## wurtzite zinc sulfide (P63mc)
HSE06 with spin-orbit coupling results
minimum direct gap minus fundamental gap from HSE06 with spin-orbit coupling: 0.00 eV
SOC-induced band gap narrowing (HSE06): 0.03 eV